LiTlBaMg(PO4)2(SO4) (space group P-3), (0001) surface
functional: r2SCAN+rVV10
ionization energy: 9.88 eV

Se₄N₄ (tetraselenium tetranitride) (space group No. 15), (11-1) surface plane
functional: r2SCAN+rVV10
ionization energy: 5.89 eV

HfRuTe(110) surface (space group No. 216)
functional: r2SCAN+rVV10
ionization energy: 3.91 eV

CsKNa₂Li₁₂Si₄O₁₆(001) surface (space group No. 87)
functional: DFT-r2SCAN
ionization energy: 4.91 eV

AlTe (aluminum monotelluride) (space group No. 164), (0001) surface plane
functional: r2SCAN+rVV10
ionization energy: 5.13 eV

wurtzite indium antimonide(10-10) surface (space group No. 186)
functional: r2SCAN+rVV10
ionization energy: 4.73 eV
observed: InSb (F-43m): ionisation energy = 4.8 eV (photoemission threshold)

sperrylite (platinum diarsenide), (100) surface plane
functional: DFT-r2SCAN
ionization energy: 5.26 eV

ordered Ga₁.₅Al₀.₅O₃(0001) surface (space group No. 148)
functional: DFT-r2SCAN
ionization energy: 6.90 eV

Ag₂SiO₃ (silver metasilicate) (space group No. 19), (011) surface plane
functional: DFT-r2SCAN
ionization energy: 5.51 eV

Tb2Ge2O7 (space group P41212), (001) surface
functional: DFT-r2SCAN
remark: 4f levels left out
ionization energy: 5.96 eV

CaSiAs2 (space group I-42d), (110) surface
functional: r2SCAN+rVV10
ionization energy: 4.29 eV

CdAlAsS(010) surface (space group No. 31)
functional: DFT-r2SCAN
ionization energy: 5.37 eV

Li4Cu6Mg2As4S13 (space group I-42m), (110) surface
functional: DFT-r2SCAN
ionization energy: 5.42 eV

HfTi₂O₆(10-11) surface (space group No. 162)
functional: DFT-r2SCAN
ionization energy: 7.59 eV

Ge₃Te₂O₁₂(10-14) surface (space group No. 148)
functional: DFT-r2SCAN
ionization energy: 6.66 eV

Cu₂Te₃I₂(0001) surface (space group No. 166)
functional: r2SCAN+rVV10
ionization energy: 5.39 eV

Cu₃Ga₂W₂O₁₂(100) surface (space group No. 201)
functional: r2SCAN+U
ionization energy: 6.51 eV

Al2S3 (space group I41/amd), (001) surface
functional: r2SCAN+rVV10
ionization energy: 5.97 eV

Dy2S3 (space group Pnma), (100) surface
functional: DFT-r2SCAN
remark: 4f levels left out
ionization energy: 6.45 eV

Li2Mo2O7 (space group P-1), (001) surface
functional: r2SCAN+U+rVV10
ionization energy: 8.33 eV

Mn₃Al₂Si₃O₁₂(110) surface (space group No. 230)
functional: DFT-r2SCAN
ionization energy: 4.79 eV

ordered Ga₀.₂Al₀.₈N(11-20) surface (space group No. 160)
functional: r2SCAN+rVV10
ionization energy: 5.75 eV

ScTaO₄ (scandium tantalate) (space group No. 109), (100) surface plane
functional: DFT-r2SCAN
ionization energy: 7.79 eV

Cu₁₄In₆Ga₇IrO₂₈(10-10) surface (space group No. 147)
functional: DFT-r2SCAN
ionization energy: 4.52 eV